Simulation summary

Crystal & Symmetry & Theory & Result \\
\hline
Ni$_{10}$Co$_5$O$_{16}$ & R$\bar{3}$m & r²SCAN+U & mean atomic volume 9 Å³/atom \\
MgRhVO$_4$ & Imma & SCAN & ΔH$_f$ -2.2 eV/atom \\